Q: What does r²SCAN give for Ti3Ta3N5 (space group P63mc)?
A: The formation enthalpy is -1.55 eV/atom.

Q: What does r2SCAN+rVV10 give for TiCu₄As₂P₂ (space group I4/mmm)?
A: The formation enthalpy is -0.11 eV/atom.

Task: estimate the HSEsol result for Fr2NaBiBr6 (space group Fm-3m).
Answer: formation enthalpy -1.46 eV/atom

Task: estimate the r²SCAN result for SrMn₂Ge (space group Pna2₁).
Answer: formation enthalpy -0.17 eV/atom